{"compound": "Σ3 (55-1)/(117)[1-10] asymmetric tilt grain boundary in rock-salt TiC", "method": "LAK + Landauer transport", "remark": "the same calculation in r2SCAN missed its lab check on pure metals' clean boundaries", "area-specific resistance [fΩ m²]": 19.4, "mean electron reflectivity seen from the (551̄) grain [%]": 86.4, "mean electron reflectivity seen from the (117) grain [%]": 85.8, "area-normalised Landauer conductance, G/A [×10¹⁵ S/m²]": 0.04444}
{"compound": "the Σ11 (77-1)/(-5-57)[1-10] asymmetric tilt grain boundary in fcc Ir", "method": "PBEsol with spin–orbit coupling + Landauer transport", "remark": "the same calculation in r2SCAN missed its lab check; may not be converged", "area-specific resistance [fΩ m²]": 0.581, "mean electron reflectivity seen from the (771̄) grain [%]": 53.2, "mean electron reflectivity seen from the (5̄5̄7) grain [%]": 51.3, "area-normalised Landauer conductance, G/A [×10¹⁵ S/m²]": 0.8995}